Q: What does transition-state theory on r2SCAN+rVV10 (no better than guessing on published processes) give for the initial uptake of bis(ethylcyclopentadienyl)ruthenium after the inhibitor 1,3-dimethylimidazol-2-ylidene (100 Pa; a full layer wherever it stays) on clean Ru(0001) vs. methylated amorphous SiO2 as a proxy for SiOCH, with Si-CH3 and OH densities of 2.8 and 1.4 nm⁻² (partial pressure of the precursor: 10 Pa) (remark: this method missed its lab check on sticking probabilities; first steps on ideal surfaces, not a film's selectivity; one patch of a glass that a learned potential made; the slab may have a lower form; this approach missed its lab check on selectivity; uptake on Ru(0001) is rough; uptake on SiOCH may be too high)?
A: The decadic logarithm of the uptake rate ratio r(Ru(0001))/r(SiOCH) at 250 °C is -5.6 and the decadic logarithm of the uptake rate ratio r(Ru(0001))/r(SiOCH) at 350 °C is -5.6.

Q: What does RPBE give for interstitial H (H_i) diffusion in Cu (path: the lowest for long-range travel) (remark: the same calculation in PBEsol missed its lab check)?
A: The ΔVm (> 0 if the migration barrier rises under compression) is 1.6 Å³, the biaxial strain sensitivity of the activation energy for migration, (111) plane, tension positive, signed minimum over orientations is -37 meV/%, the biaxial strain sensitivity of the activation energy for migration, (111) plane, tension positive, signed maximum over orientations is -9 meV/% and the strain derivative of the migration barrier for uniaxial stress along [100] (tensile strain positive) is -2 meV/%.

Q: What does RPBE on r2SCAN+rVV10 geometries give for one Ni atom on free-standing monolayer 1H-WS2 with a vacancy of one W and three of its S neighbours (cut from the upper face) (remark: not checked against measurements; assumes that the spin changes freely; leaving the opening costs more)?
A: The top-to-bottom penetration barrier (Eb) from the as-landed adsorbed state is 0.02 eV and the crossing barrier from the lower face to the upper face, with the landed adatom as initial state is 0.03 eV.

Q: What does r2SCAN give for a Ga atom (bonded to 4 O; 3.75 Å from the defect) at an O vacancy holding two H (charge 0; as two H on metals; the missing O was bonded to 2 In and 2 Zn; nearest metals Zn at 2.0 Å, In at 2.1 Å, In at 2.2 Å, Zn at 2.5 Å and Zn at 3.4 Å) in amorphous In-Ga-Zn oxide (In:Ga:Zn = 2:1:1) (remark: such values missed their lab check; a learned potential made the glass)?
A: The C_Q(⁷¹Ga) is -19.4 MHz and the EFG asymmetry parameter η is 0.88.

Task: estimate the ωB97M-V//ωB97X-D3(BJ) result for gaseous RhCl(CO)2 (name: dicarbonylchlororhodium) (remark: not checked against measurements).
Answer: vertical IE 9.50 eV, IE_ad 9.17 eV, vertical electron affinity EA_v 1.68 eV, AEA 2.17 eV and vertical electron detachment energy of the anion 2.72 eV

Q: What does transition-state theory on rev-vdW-DF2//r2SCAN+rVV10 give for the reaction MoO2Cl2 → MoCl* + O* + O* + Cl* (in which further bonds part too) on bare W(110) surface (1.13 nm² supercell, gas pressure 10 Pa) (remark: this method missed its lab check on sticking probabilities; a higher saddle may lie on the way; a lower path may exist; other bonds change too; the adsorbed molecule has a nearly broken bond; with estimated vibrations)?
A: The log10 of the net rate per site in s⁻¹ at 150 °C, for this reaction in the absence of competing ones is 4.3, the log10 of the net rate per site in s⁻¹ at 250 °C, for this reaction in the absence of competing ones is 4.2, the log10 of the net rate per site in s⁻¹ at 350 °C, for this reaction in the absence of competing ones is 4.2 and the log10 of the net rate per site in s⁻¹ at 450 °C, for this reaction in the absence of competing ones is 4.1.

Task: estimate the r2SCAN on r2SCAN+rVV10 geometries result for intact adsorbed NEt3 on clean (100) surface of TiN (at a coverage of 0.86/nm²).
Answer: adsorbate-modified work function 2.05 eV

Task: estimate the r2SCAN+rVV10 result for Sc-doped rutile TiO2 (3 Sc on Ti sites and 1 on interstitial sites per 12 f.u.) (relaxed to zero stress, lowest-energy configuration sampled, SG P1) (remark: not checked against measurements; the rutile cell can't hold a distortion that may lower it).
Answer: effective coordination number (ECoN) of Sc 5.9 and maximum displacement of oxygen atoms from their ideal sites 0.29 angstrom

Task: estimate the r2SCAN-D4//ωB97X-D3(BJ) result for gaseous Nb(NEt2)2 (name: bis(diethylamido)niobium) (remark: the doublet is spin-contaminated, so the true gap may differ much).
Answer: electronic spin-state splitting E_doublet − E_quartet 0.45 eV

Q: What does DD-r2SCAN give for a vacancy of B in cubic BAs [F-43m] (net spin 3 μB at charge 0 and 2 μB at charge -1) (remark: the spin is unsure; such values missed their lab check)?
A: The relaxation energy in charge state 0, from the equilibrium geometry of charge state -1 is 0.16 eV, the Huang–Rhys factor S for relaxation in charge state 0 from the geometry of charge state -1 is 7.6, the accepting-mode phonon energy ħΩ for charge state 0, along the 0/-1 configuration coordinate is 21 meV, the relaxation energy in charge state -1, from the equilibrium geometry of charge state 0 is 0.15 eV, the Huang–Rhys factor S for relaxation in charge state -1 from the geometry of charge state 0 is 7.2 and the accepting-mode phonon energy ħΩ for charge state -1, along the 0/-1 configuration coordinate is 20 meV.

Q: What does transition-state theory on r2SCAN+rVV10 give for bis(cyclopentadienyl)dihydridomolybdenum adsorbed on a full inhibitor layer of (dimethylamino)trimethylsilane (bound by SiMe3(NMe2) + H* → SiC3H9* + C2H7N; 2.7 per nm²), less one molecule per cell, on amorphous Al2O3 with 7.2 OH/nm² (A = 1.11 nm² per cell) (remark: not checked against measurements; one patch of a glass that a learned potential made; the slab has a lower form; with estimated vibrations)?
A: The Arrhenius activation energy of molecular desorption at 250 °C is 0.77 eV, the log10 A (s⁻¹), molecular desorption, 250 °C is 17.0, the log10 k_des (k_des in s⁻¹) for desorption of the intact molecule at 150 °C is 7.8, the log10 k_des (k_des in s⁻¹) for desorption of the intact molecule at 250 °C is 9.6 and the log10 k_des (k_des in s⁻¹) for desorption of the intact molecule at 350 °C is 10.8.

Q: What does rev-vdW-DF2//r2SCAN+rVV10 give for the reaction O-H* + SnCl4 → O-SnCl3* + HCl on a-Si2N2O (NH2: 1.7 nm⁻², OH: 3.4 nm⁻², NH: 3.4 nm⁻²) (A = 1.18 nm² per cell) (remark: r2SCAN+rVV10 missed its lab check on barriers; its edge-sharing tetrahedra may be unusually reactive; one patch of a glass that a learned potential made; the slab has a lower form)?
A: The barrier height measured from the adsorbed state is 0.86 eV and the TS energy relative to separated reactants is -0.24 eV.